* monoclinic Fr2Na3Cl5 in #12: DFT-PBEsol (remark: doubtful) m_h* (harmonic average over directions) 3.447 m_e